r²SCAN run on K2Mo6N9 (P-62m) finished: modulus of rigidity = 87 GPa, Young modulus = 224 GPa
HSE06 run on Na16B8O21 (P1) finished: calculated E_gap = 5.29 eV
r²SCAN run on Nb2N3 (Pnma), V_N^0 defect finished: vacancy-induced change in total magnetic moment = 0.00 μB
r²SCAN run on La3Ir3O11 (Pn-3), neutral O vacancy finished: vacancy-induced change in total magnetic moment = 1.54 μB
r²SCAN run on Ir5Sn7 (I4mm), (1 1 1) surface finished: surface energy = 1.17 J/m2
band alignment in G0W0 (on r2SCAN's bands) run on LuAlS3 (P-3m1), (0001) surface finished: G0W0 ionization potential of the most stable surface = 6.03 eV, electron affinity χ at the G_0W_0 level = 3.15 eV
r2SCAN+rVV10 run on LaCu3S3 (Pnma), (011) surface finished: surface energy = 0.73 J/m2
r²SCAN run on Li3CuGa4S8 (P-4), (1 0 0) surface finished: surface energy = 0.76 J/m2